Simulation summary

Crystal, Space group, System, Theory, E_form [eV per atom]
K8SrCaW4ReO20(AsO4), P1, no spin, hybrid DFT (HSE06), -2.20